{"formula": "manganese(II) molybdate", "sg": "Cc", "xc": "r2SCAN+U", "D_calc [g/cm3]": 4.94, "expt.": "MnMoO4 (monoclinic, C2/m): density = 4.05 g/cm³ (298 K)"}
{"formula": "Ba3Sn3N4", "sg": "P4/nmm", "xc": "r²SCAN", "remark": "the magnetic order is undecided", "largest atomic magnetic moment [μB]": 0.06, "magnetization [T]": 0.03, "absolute value of the spin polarization at EF [%]": 13}
{"formula": "AgGeF3", "sg": "P21/c", "xc": "r²SCAN", "atomic volume [Å^3/atom]": 16.4}
{"formula": "CeCoPN", "sg": "P4/nmm", "xc": "r2SCAN+rVV10", "remark": "the magnetic order is undecided", "largest atomic magnetic moment [μB]": 0.62, "magnetization [T]": 0.11, "absolute value of the spin polarization at EF [%]": 26, "min(E_non-FM) − EFM [meV per magnetic atom]": -0.1}
{"formula": "Ge2TcO6", "sg": "P-31m", "xc": "HSE", "theoretical direct band gap [eV]": 2.77}
{"formula": "Y5C", "sg": "C2/m", "xc": "r²SCAN", "largest atomic magnetic moment [μB]": 0.56, "magnetization [T]": 0.00, "absolute value of the spin polarization at EF [%]": 0.00, "min(E_non-FM) − EFM [meV per magnetic atom]": -127}
{"formula": "anhydrous lithium hydroxide", "sg": "P4/nmm", "xc": "SCAN", "net spin moment [Bohr magnetons per atom]": 0.00}
{"formula": "Zr5TiN2", "sg": "Pmma", "xc": "r²SCAN", "D_calc [g/cm3]": 6.35, "ΔE vs. competing phases [meV atom⁻¹]": 6, "cohesive energy [eV/atom]": 6.39, "total density of states (TDOS) at EF [per eV per atom]": 0.50}
{"formula": "Mn2CuGa", "sg": "I4/mmm", "xc": "r²SCAN", "energy lowering from the most stable collinear to a non-collinear spin structure [meV per magnetic atom]": 65.3, "energy gain of noncollinear order at fixed geometry [meV per magnetic atom]": 59.9, "stabilisation energy of non-coplanar magnetic order with respect to the lowest-energy planar or collinear order [meV per magnetic atom]": 0.0, "E(trial's own order) − E(lowest order found, collinear or not) [meV per magnetic atom]": 65.3, "angle between the closest noncollinear magnetic moments [degrees]": 102, "net moment per magnetic atom from an unconstrained noncollinear calculation [μB]": 2.33}
{"formula": "Fe6Al2C (311) surface", "sg": "Fm-3m", "xc": "GGA-PBEsol", "surface energy [J/m^2]": 2.63}
{"formula": "Mn2NbSb (103) surface", "sg": "I4/mmm", "xc": "r²SCAN", "surface energy [J/m^2]": 1.15}
{"formula": "IrAsS3", "sg": "P21", "xc": "r2SCAN+rVV10", "atomic volume [Å^3/atom]": 20.0}
{"formula": "Mg3MnO4", "sg": "R-3m", "xc": "r²SCAN", "net spin moment [Bohr magnetons per atom]": 0.00}
{"formula": "GaAlV4O8", "sg": "I-4m2", "xc": "r2SCAN+U", "maximum altermagnetic splitting ΔE_max [eV]": 0.33, "avg. altermagnetic splitting ΔE_avg [eV]": 0.054, "energy gain of the most stable altermagnetic configuration over the lowest non-altermagnetic one [meV per magnetic atom]": 17.4}
{"formula": "Th2PaAuAs2", "sg": "P-3m1", "xc": "r2SCAN+rVV10", "heat of formation [eV/atom]": -1.06}
{"formula": "antimonic oxide", "sg": "C2/c", "xc": "r2SCANh", "heat of formation [eV/atom]": -1.41, "expt.": "formation enthalpy = -971.9 kJ/mol (298 K)"}
{"formula": "FeNb6O4", "sg": "P4/mmm", "xc": "GGA-PBEsol", "modulus of rigidity [GPa]": 103, "tensile modulus [GPa]": 267}
{"formula": "Nb4Mn3Ge", "sg": "Im-3m", "case": "spin-unpolarized", "xc": "r²SCAN", "theoretical energy gap [eV]": 0.00}
{"formula": "CeScCdH7", "sg": "C2/m", "xc": "r²SCAN", "remark": "the magnetic order is undecided", "largest atomic magnetic moment [μB]": 0.72, "magnetization [T]": 0.10, "absolute value of the spin polarization at EF [%]": 91}
{"formula": "Sc2TeSe", "sg": "R3m", "xc": "r²SCAN", "atomic volume [Å^3/atom]": 22.7}
{"formula": "Mn5B3", "sg": "I4/mcm", "xc": "r²SCAN", "modulus of rigidity [GPa]": 167, "tensile modulus [GPa]": 389}
{"formula": "scandium orthoniobate (100) surface", "sg": "I4_1md", "xc": "r²SCAN", "ionization energy [eV]": 7.67}
{"formula": "BaAl2O3(TeO3)", "sg": "Pm", "xc": "r²SCAN", "D_calc [g/cm3]": 4.62, "ΔE vs. competing phases [meV atom⁻¹]": 131, "cohesive energy [eV/atom]": 5.43}
{"formula": "Hg2XeF6 (131) surface", "sg": "Cmce", "xc": "r²SCAN", "surface energy [J/m^2]": 0.18}
{"formula": "Ba2HgSn", "sg": "Fm-3m", "case": "(110) surface", "xc": "r2SCAN+rVV10", "surface energy [J/m^2]": 0.62}
{"formula": "Cs4CI3", "sg": "Cmmm", "xc": "r²SCAN", "heat of formation [eV/atom]": -1.26}
{"formula": "MgPdV2O6", "sg": "C2/m", "xc": "r2SCAN+U", "heat of formation [eV/atom]": -2.24}
{"formula": "ZnSnSiO5", "sg": "C2/c", "xc": "r2SCAN+rVV10", "heat of formation [eV/atom]": -2.25}
{"formula": "Ti3Rh5", "sg": "Pbam", "xc": "r²SCAN", "D_calc [g/cm3]": 9.52, "ΔE vs. competing phases [meV atom⁻¹]": -45, "cohesive energy [eV/atom]": 5.99, "total density of states (TDOS) at EF [per eV per atom]": 0.49}
{"formula": "Cr3Ru2Al8", "sg": "I-43m", "xc": "r²SCAN", "heat of formation [eV/atom]": -0.36}
{"formula": "SrTiO2", "sg": "R-3m", "xc": "r2SCAN+U", "atomic volume [Å^3/atom]": 13.3}
{"formula": "MgCu2-type CeNi2", "xc": "r²SCAN", "heat of formation [eV/atom]": -0.31}